With OFR2, we obtain for Pb substituting for Al (11-fold site) in δ-Pd2Al3 in P-3m1 (1 in 27) a density of states within about 0.4 eV of the Fermi level of 0.239 states/eV per atom.
With r2SCAN meta-GGA, we obtain for CdZn4O5 in I-4 an energy of formation of -1.55 eV/atom.
Calculations on the Bi_Cd defect in CdB2GeO6 in R-3, No. 148 (1 out of 4) with HSE06 hybrid DFT (remark: doubtful: the k-mesh, or the interpolation on it, may be too coarse) yield a calculated widest gap near the Fermi level of 4.957 eV.
Calculations on the neutral Kr_i defect in Y5TeSe5 in P-1, No. 2 (relative to the pure elements, supercell of 33 atoms) with GGA-PBEsol yield a defect formation energy of 2.27 eV.
Calculations on the neutral O_i defect in Ti3Mo2Al2C3 in R3m, No. 160 (supercell size: 40 atoms) with MGGAC yield a density of states within about 0.4 eV of the Fermi level of 0.427 states/eV per atom.
Calculations on the Ge_Al defect in AlSb in F-43m, No. 216 (1 out of 27) with GGA-PBEsol (remark: doubtful) yield a net spin moment of the cell of 0.206 μB and a largest spin moment on one atom of 0.023 μB.
Calculations on the Sn_Fe defect (next to 8 Fe) in Fe11Si5 in Pm-3m, No. 221 (9.09% Sn-doped) with rVV10 yield a density of states within about 0.4 eV of the Fermi level of 0.673 states/eV per atom, a spin polarisation near the Fermi level of 38.51 %, a net spin moment of the cell of 8.215 μB and a largest spin moment on one atom of 2.655 μB.
Calculations on the Ga_Mg defect in MgCuP in P63/mmc, No. 194 (12.5% Ga-doped) with SCAN+rVV10 yield a density of states within about 0.4 eV of the Fermi level of 0.152 states/eV per atom.